DFT results

Calculations on Ar at a vacancy trap on the Si sublattice of orthorhombic titanium disilicide (TiSi$_{2}$) (No. 70) (Ar coordinated by 5 Ti and 9 Si) with r2SCAN yield a shortest Ar-Ti distance of 2.58 Å, a shortest Ar-Si distance of 2.81 Å and a distance of Ar from the nearest ideal Si site (a vacated one) of 0.07 Å.